DFT results

Compound	Space group	Theory	Remark	Formation energy from the elements [eV per atom]
HfTiGa2	P4/mmm, No. 123	r2SCAN-L	-	-0.42
ZrTa2MoB4	Pmm2, No. 25	PET-MAD-S 1.6 (machine-learned potential)	-	-0.77
IrCoCuAl	F-43m, No. 216	PET-OMat-S (machine-learned potential)	-	-0.27
SrPtO3	Imma, No. 74	AM05	doubtful: it includes the strain energy of another functional's geometry	-1.43